Compound, Space group, Method, Theoretical energy difference ΔE (absorption onset minus band gap) [eV], "E_onset (direct absorption, α = 10/μm) [eV]", Optical absorption coefficient for vertical transitions at a wavelength of 589 nm [per μm], Ideal PCE at 0.5 μm absorber thickness (direct transitions only) [%]
Ta2Pt3Se8, Pbam, r²SCAN shifted to the HSE06 gap, 0.20, 1.77, 28, 27.2
CdSn2S2Br2, C2/m, r²SCAN+rVV10 shifted to the HSE06 gap, 0.32, 3.34, 0.00, 8.2
CdScNpO6, P-31c, r²SCAN shifted to the HSE06 gap + spin-orbit coupling, 0.08, 3.86, 0.00, 7.9
Ca3Ti5O12, C2/c, r²SCAN+U shifted to the HSE06 gap, 0.05, 5.76, 0.00, 14.1
Rb2NpPu2S6, C2/m, r²SCAN+rVV10 shifted to the HSE06 gap, 0.05, 2.17, 5.0, 22.7
RbBi, P21/c, r²SCAN shifted to the HSE06 gap + spin-orbit coupling, 0.04, 0.87, 37, 20.9
KTlIn2Br4, P2/m, r²SCAN+rVV10 shifted to the HSE06 gap, 0.08, 3.32, 0.00, 13.7
K2ThSnTe4, P2/m, r²SCAN+rVV10 shifted to the HSE06 gap, 0.82, 2.36, 0.69, 13.4